1. Ca₅VO₆ in C2/m: hybrid DFT (HSE06) (remark: not the ground state) net spin moment 0.2 μB/atom
2. B19 TiAu martensite: hybrid DFT (HSE06) net spin moment 0.7 μB/atom
3. CaCuF₆ in R3̄, +1.6% isotropic strain within the (0001) plane: WC net spin moment 0.1 μB/atom
4. IrAsO₄ in I4₁md: WC net spin moment 0.0 μB/atom
5. Ag₂Fe₂SeTe₃ in C2: DFT (r2SCAN) (remark: not the ground state) net spin moment 1.1 μB/atom
6. VMnIrPt in Pmmm: DFT (PBEsol) (remark: doubtful) net spin moment 0.3 μB/atom
7. Cs₃CuF₆ in P1̄, pressure: 4 GPa: DFT (PBEsol) net spin moment 0.2 μB/atom
8. Cu₂NiO₂ in P3̄m1: hybrid DFT (HSE06) net spin moment 0.4 μB/atom